Computed values

| formula | symmetry | case | method | remark | volume [Å^3/atom] |
|---|---|---|---|---|---|
| ordered Mg1.5Hg0.5Au | P4/mmm | - | DFT-LDA | - | 17.3 |
| RuSc4 | I4/m | - | DFT (PBEsol) | - | 20.8 |
| Al6P2AsSb3 | P3m1 | - | r2SCAN meta-GGA | - | 25.2 |
| CrK2Se2 | Ibam | - | r2SCAN meta-GGA | not the ground state | 30.3 |
| InHfLu | P4/nmm | - | SG4 | - | 24.4 |
| ZnRu5Hf4 | P4/mmm | at 15 GPa | DFT (PBEsol) | - | 14.9 |
| Co2NiHf3 | P-3m1 | - | DFT (PBEsol) | - | 15.3 |
| Ti2HfN3 | C2/m | - | PET-OMat-S (machine-learned potential) | - | 10.4 |
| Zn2Rh3 | R-3m | - | r2SCAN meta-GGA | - | 13.8 |
| ordered ZrS0.5Se1.25Te0.25 | P3m1 | - | rev-vdW-DF2 | - | 25.0 |
| Si8Ge3C3Sn2 | Pm | at 1.5 GPa | PET-MAD-S 1.6 (machine-learned potential) | - | 17.6 |
| Ga3AlSe2S2 | P3m1 | - | r2SCAN+D3(BJ) | - | 22.9 |
| TiZrPtSe6 | Cm | - | rev-vdW-DF2 | - | 22.8 |
| Zn2HgTe3 | P1 | - | HSE06 hybrid DFT | - | 27.9 |
| Zn2MgSSe2 | Imm2 | - | DFT (PBEsol) | - | 22.4 |
| V2NbSi | Ama2 | - | PET-MAD-S 1.6 (machine-learned potential) | - | 14.1 |